{"formula": "ordered Ga0.5Al0.5N", "sg": "R3m", "case": "(11-20) surface plane, 6.3 Å film", "xc": "LDA", "EA [eV]": 4.02}
{"formula": "Sb2STe2", "sg": "R3m", "case": "2D form, 2 layers", "xc": "PBE+D3", "remark": "doubtful", "EA [eV]": 3.89}
{"formula": "α-LiAlO2", "sg": "R-3m", "case": "(11-20) surface, 8.5 Å film", "xc": "PBEsol", "EA [eV]": 2.40}
{"formula": "MgO", "case": "(110) surface plane, 9.0 Å film", "xc": "MS2", "EA [eV]": 2.54, "expt.": "MgO (Fm-3m): electron affinity 0.85 eV"}
{"formula": "As", "case": "(11-20) thin film, about 10 Å thick, with Sb for the outermost As", "xc": "HSE06", "EA [eV]": 3.89}
{"formula": "ZrTiO4", "sg": "P21", "case": "(001) surface, 15.4 Å film", "xc": "PBE", "EA [eV]": 1.62}
{"formula": "BN", "case": "point defect Si_N in a sheet, 1 in 16", "xc": "PBEsol", "remark": "doubtful", "EA [eV]": 4.59}
{"formula": "GaN", "case": "(10-10) thin film, about 8 Å thick", "xc": "PBE0@PBE", "EA [eV]": 3.35}
{"formula": "WMoS2Se2", "sg": "Cm", "case": "sheet, 2 layers", "xc": "r²SCAN", "remark": "doubtful", "EA [eV]": 3.92}
{"formula": "Al6P2As3Sb", "sg": "Cm", "case": "(010) surface plane, 6.1 Å film", "xc": "HSE06@PBE", "EA [eV]": 4.15}
{"formula": "PbSb2Te4", "sg": "R-3m", "case": "sheet, 1 layer", "xc": "LDA", "EA [eV]": 4.61}
{"formula": "alpha-PbF2", "case": "(001) surface plane, 7.6 Å film", "xc": "LDA", "EA [eV]": 2.24}
{"formula": "ZnTe", "sg": "F-43m", "case": "(110) surface, 13.1 Å film", "xc": "PBEsol", "EA [eV]": 3.75, "expt.": "ZnTe (F-43m): electron affinity 3.5 eV (approximate value)"}
{"formula": "ordered SnS1.5Se0.5", "sg": "Pm", "case": "2D form, 2 layers", "xc": "HSEsol", "remark": "doubtful", "EA [eV]": 5.08}
{"formula": "Ga3P2As", "sg": "Cmc21", "case": "(110) surface plane, 11.4 Å film", "xc": "r2SCAN+D3(BJ)", "EA [eV]": 3.85}
{"formula": "MgZnSSe", "sg": "R3m", "case": "(11-20) surface plane, 4.0 Å film", "xc": "HSE06@PBE", "EA [eV]": 3.00}
{"formula": "HfSnO4", "sg": "Cmmm", "case": "(100) surface plane, 13.5 Å film", "xc": "optB88-vdW", "EA [eV]": 6.51}
{"formula": "GeSnSSe", "sg": "R3m", "case": "(11-20) surface plane, 8.0 Å film", "xc": "HSE06@PBE", "EA [eV]": 3.70}
{"formula": "ilmenite-type ZnSnO3", "case": "(0001) surface plane, 4.8 Å film", "xc": "PBE", "EA [eV]": 4.34}
{"formula": "CuPt-ordered In0.5Ga0.5P", "sg": "R3m", "case": "(11-20) surface plane, 6.0 Å film", "xc": "LDA", "EA [eV]": 5.04}
{"formula": "ordered Ga0.5Al0.5Sb", "sg": "Pmc21", "case": "(010) surface plane, 22.7 Å film", "xc": "PBE", "EA [eV]": 4.03}
{"formula": "WMoS3Se", "case": "2D form", "xc": "LDA", "remark": "doubtful", "EA [eV]": 4.44}
{"formula": "NaAlSi", "sg": "P4/nmm", "case": "(100) surface plane, 8.2 Å film", "xc": "PBE+D3(BJ)", "EA [eV]": 3.39}
{"formula": "Sc2O3", "sg": "P-3m1", "case": "(0001) surface, 16.6 Å film", "xc": "PBE", "EA [eV]": 3.26}